{"compound": "Si(111), with one H on each top Si atom, then modified (added H: 1.7 per nm²)", "system": "recoil ejection of SiH from the surface, kick along the outward normal to the group SiH as a whole, which has 3 Si-Si bonds to the surface and whose Si lies 1.50 Å below the highest atom, 1.15 nm² cell at 0 K", "method": "r²SCAN", "remark": "this method missed its lab check on differences between elements' cohesive energies", "frozen-atom removal energy (to take neutral SiH far away with every atom frozen) [eV]": 7.24}